Simulation summary

Task: estimate the HSE06 result for WMoO$_6$ [Amm2, No. 38].
Answer: electronic permittivity 4.70, refractive index 2.17, birefringence 0.360, reflectance below the gap 0.136 and electronic polarisability 14.9 Å³ per formula unit

Task: estimate the r2SCAN+U result for SmCrO3 [Pnma] (at 600 K).
Answer: frequency below which heat is carried (50%) 64 cm-1 and frequency below which heat is carried (90%) 255 cm-1

Q: What does r2SCAN+rVV10 give for PbVO$_3$Cl [Pnma, No. 62] (temp. 300 K)?
A: The frequency below which heat is carried in 100 nm grains (50%) is 235 cm-1 and the frequency below which heat is carried in 100 nm grains (90%) is 494 cm-1.

Q: What does r2SCAN give for SrTb$_2$O$_4$ [Pnma, No. 62]?
A: The rms displacement at 298 K (Sr, a) is 0.083 Å, the rms displacement at 298 K (Sr, b) is 0.079 Å, the rms displacement at 298 K (Sr, c) is 0.082 Å, the rms displacement at 298 K (Tb, a) is 0.069 Å, the rms displacement at 298 K (Tb, b) is 0.059 Å and the rms displacement at 298 K (Tb, c) is 0.066 Å.